1. Fe2MgO3 [Cmcm, No. 63]: r²SCAN+U V/N 11.6 Å3/atom
2. BiCa23O32RbZr3 [Fmm2, No. 42]: r²SCAN0 V/N 14.7 Å3/atom